GGA-PBEsol run on AuIn2 [Fm-3m] finished: bulk modulus B = 69 GPa
MACE-MPA-0 (machine-learned potential) run on Y2LuFeO [P4/mmm], at p = 15 GPa finished: average volume per atom = 18 Å³/atom
evGW0@r²SCAN run on Ba2NF [R-3m], at 8 GPa finished: calculated minimum vertical band gap = 1.635 eV
CHGNet 0.3.0 (machine-learned potential) run on Ta2Co3Cu [R-3m], shear strain of +2.25% between the [0001] and [1-100] directions (remark: without LO-TO splitting) finished: top zone-centre optical mode = 289 cm-1
HSE run on Na3HCl2 [P-3m1] finished: calculated bandgap energy = 5.1 eV
r²SCAN run on AgCuCdSiSe4 [I-4], +2.4% uniaxial strain along [110] finished: calculated bandgap energy = 0.6 eV
GGA-PBEsol run on BaPH [R3m] finished: bulk modulus B = 36 GPa
GGA-PBEsol run on In2MnMgF6 [Fm-3m] finished: average volume per atom = 14 Å³/atom